According to r2SCAN meta-GGA, FeNiCa2N2 (Pmmm, #47) has a plasma frequency of 0.68 eV, a rms Fermi velocity of 2.95 ×10⁵ m/s, a resistivity times mean free path of 380 ×10⁻¹⁶ Ω m², a lowest plasma frequency of 0.20 eV, a highest plasma frequency of 0.90 eV and a resistivity times mean free path along best axis of 264 ×10⁻¹⁶ Ω m².
At the r2SCAN meta-GGA level, In2Ni9Sc (R-3m, #166) shows a plasma frequency of 3.45 eV, a rms Fermi velocity of 2.64 ×10⁵ m/s, a resistivity times mean free path of 12.6 ×10⁻¹⁶ Ω m², a lowest plasma frequency of 3.24 eV, a highest plasma frequency of 3.55 eV and a resistivity times mean free path along best axis of 12.5 ×10⁻¹⁶ Ω m².